Computed values

Ag3BiSe4 (silver bismuth selenide) in C2/m, no. 12 | GGA-PBEsol | ΔE_f -0.1 eV/atom
Fr2LuInI6 in Fm-3m | HSE06 hybrid DFT | calculated E_g 3.2 eV
ScBiO4 (scandium bismuth oxide) in Cmmm, no. 65 | r2SCAN meta-GGA | ΔE_f -2.1 eV/atom
Ti-Zr-Cr-Mo compound TiZrCrMo3 in R3m, no. 160 | HISS | average volume per atom 16 Å³ per atom
HfZr2S2Se4 in P3m1, no. 156 | rVV10 | calculated E_g^dir 0.896 eV
Sc3CPb in Pm-3m, no. 221 | GGA-PBEsol | VRH Poisson's ratio 0.188 | longitudinal sound speed in the polycrystalline material 5.798 km/s | speed of sound (shear waves, polycrystal) 3.595 km/s | Debye temperature from elastic wave velocities 447.5 K
Mn2OSe in I-42d, no. 122 | PET-OMat-S (machine-learned potential) (remark: not the ground state) | bulk modulus B_0 71 GPa
Nowotny–Juza ZnLiAs | r2SCAN meta-GGA | average volume per atom 17 Å³ per atom
Sc-Cu-Ga compound ScCu4Ga in Cmmm, no. 65, with the lattice vectors of YCu4Ga | r2SCAN meta-GGA | average nearest-neighbor distance ⟨d_NN⟩ 2.569 Å | average of the 18 shortest interatomic distances from the Sc site 3.132 Å
CGeSi6 in Cm, no. 8 | GGA-PBEsol | ΔE_f 0.1 eV/atom
Ta-Cr-Cu compound Ta2CrCu in Fm-3m, no. 225 | GAM | bulk modulus B_0 199 GPa
InAsO4 in I4_1/a, no. 88 | MACE-MPA-0 (machine-learned potential) | average volume per atom 11 Å³ per atom
InGaAlAs3 (indium gallium aluminum arsenide) in P3m1, no. 156, [0001] axis strained by +3%, remaining dimensions unchanged | PBEsol+D3(BJ) (remark: doubtful: the gap is so narrow that the bands may be crossed or inverted) | calculated E_g^dir 0.099 eV
HgZnSeTe in P3m1, no. 156, +3% biaxial strain parallel to (001), zero out-of-plane strain | Stillinger-Weber (force field) (remark: without LO-TO splitting) | ω_max(Γ) 284 1/cm
D03 GaMn3 | HSE06 hybrid DFT (remark: not the ground state) | calculated E_g 0.0 eV; vs experimental value: GaMn3 (tetragonal DO22, I4/mmm): band gap = 0 eV (a metal, no gap)
Ti-Nb-Ru compound TiNbRu6 in P4/mmm, no. 123 | PET-MAD-S 1.6 (machine-learned potential) (remark: without LO-TO splitting) | ω_max(Γ) 230 1/cm
Ta2WNi in P4/mmm | EAM (force field) | average volume per atom 15 Å³ per atom
In7P6As in R3m, no. 160 | GGA-PBEsol | C33 121.3 GPa | C44 27.44 GPa | VRH Poisson's ratio 0.292 | estimated Vickers hardness (empirical correlation) 4.740 GPa | longitudinal sound speed in the polycrystalline material 4.671 km/s | speed of sound (shear waves, polycrystal) 2.531 km/s
YNi3Al4 in Im-3m | DFT-LDA | N(E) within ~0.4 eV of E_F 0.940 states/eV per atom | maximum phonon frequency at Γ (simulation cell) 444.3 1/cm
PbSi4C2Ge3 in Imm2, no. 44 | r2SCAN meta-GGA | lowest q = 0 optical phonon frequency ν_opt (minus sign if imaginary) 52.69 1/cm
NaBaLaCl6 (sodium barium lanthanum chloride) in P3, no. 143, with the lattice vectors of NaBaLaBr6 | MACE-MPA-0 (machine-learned potential) (remark: without LO-TO splitting) | ω_max(Γ) 187 1/cm
Hg3ZnSeTe3 in Cm | HSE06 hybrid DFT (remark: doubtful: the gap is so narrow that the bands may be inverted) | CBM effective mass 0.02 m_0
Ca2AgSi (calcium silver silicide) in Fm-3m, no. 225 | HSE06 hybrid DFT | ΔE_f -0.3 eV/atom
AlIn4PAs4 in Imm2, no. 44 | GGA-PBEsol | average volume per atom 26 Å³ per atom